Computed values

## Pd2 Ti1 Zn1 (I4/mmm)
r2SCAN results
shear modulus: 60.8 GPa
Young's modulus: 163 GPa
Poisson ratio: 0.34
density: 9.32 g/cm³
hydrostatic bulk modulus: 173 GPa
universal anisotropy index: 2.3

## Y8GeAs3Se4 (R-3m)
r2SCAN results
shear modulus: 52.6 GPa
Young's modulus: 129 GPa
Poisson ratio: 0.23
density: 5.61 g/cm³
hydrostatic bulk modulus: 79.0 GPa
universal anisotropy index: 0.63

## Al2 S1 Se3 Zn1 (P1)
r2SCAN results
shear modulus: 28.3 GPa
Young's modulus: 70.7 GPa
Poisson ratio: 0.25
density: 3.94 g/cm³
hydrostatic bulk modulus: 46.2 GPa
universal anisotropy index: 0.94

## filled skutterudite LaFe4As12
r2SCAN results
shear modulus: 96.9 GPa
Young's modulus: 230 GPa
Poisson ratio: 0.19
density: 7.31 g/cm³
hydrostatic bulk modulus: 121 GPa
universal anisotropy index: 0.10

## YCuZnAs2 (P3m1)
r2SCAN results
shear modulus: 35.6 GPa
Young's modulus: 94.0 GPa
Poisson ratio: 0.32
density: 6.27 g/cm³
hydrostatic bulk modulus: 86.7 GPa
universal anisotropy index: 2.4

## TaBO4 (I41/amd)
r2SCAN results
shear modulus: 171 GPa
Young's modulus: 432 GPa
Poisson ratio: 0.26
density: 8.00 g/cm³
hydrostatic bulk modulus: 295 GPa
universal anisotropy index: 0.73
measured: density 7.86 g/cm³ (behierite)

## Ni4 V1 Zn1 (C2/m)
r2SCAN results
shear modulus: 78.3 GPa
Young's modulus: 209 GPa
Poisson ratio: 0.33
density: 8.71 g/cm³
hydrostatic bulk modulus: 208 GPa
universal anisotropy index: 1.9

## Nb1 Pd6 Pt2 (C2/m)
r2SCAN results
shear modulus: 76.2 GPa
Young's modulus: 204 GPa
Poisson ratio: 0.34
density: 13.6 g/cm³
hydrostatic bulk modulus: 211 GPa
universal anisotropy index: 0.72

## Al1 Ca2 Ga4 Zn3 (P-4m2)
r2SCAN results
shear modulus: 43.1 GPa
Young's modulus: 107 GPa
Poisson ratio: 0.24
density: 5.13 g/cm³
hydrostatic bulk modulus: 66.8 GPa
universal anisotropy index: 0.11

## Al5 Ca2 Zn12 (R-3m)
r2SCAN results
shear modulus: 45.8 GPa
Young's modulus: 115 GPa
Poisson ratio: 0.25
density: 5.34 g/cm³
hydrostatic bulk modulus: 77.4 GPa
universal anisotropy index: 0.05

## Se4 Zr5 (I4/m)
r2SCAN results
shear modulus: 34.7 GPa
Young's modulus: 91.6 GPa
Poisson ratio: 0.32
density: 6.41 g/cm³
hydrostatic bulk modulus: 83.6 GPa
universal anisotropy index: 1.6

## In1 O2 W1 (C2/m)
r2SCAN+U results
shear modulus: 23.5 GPa
Young's modulus: 65.0 GPa
Poisson ratio: 0.38
density: 9.28 g/cm³
hydrostatic bulk modulus: 87.0 GPa
universal anisotropy index: 19

## Ca2YTe3 (Immm)
r2SCAN+rVV10 results
shear modulus: 30.7 GPa
Young's modulus: 76.5 GPa
Poisson ratio: 0.25
density: 5.00 g/cm³
hydrostatic bulk modulus: 50.0 GPa
universal anisotropy index: 1.3

## Al2 Ga1 Ge2 Ru1 Sc3 (Amm2)
r2SCAN results
shear modulus: 77.0 GPa
Young's modulus: 188 GPa
Poisson ratio: 0.22
density: 5.36 g/cm³
hydrostatic bulk modulus: 110 GPa
universal anisotropy index: 0.18

## Au2 Si4 Y3 (C2/m)
r2SCAN results
shear modulus: 63.3 GPa
Young's modulus: 159 GPa
Poisson ratio: 0.25
density: 7.07 g/cm³
hydrostatic bulk modulus: 103 GPa
universal anisotropy index: 0.25

## Al3 O20 P6 Rb1 (C2221)
r2SCAN results
shear modulus: 44.8 GPa
Young's modulus: 108 GPa
Poisson ratio: 0.21
density: 2.91 g/cm³
hydrostatic bulk modulus: 61.3 GPa
universal anisotropy index: 0.30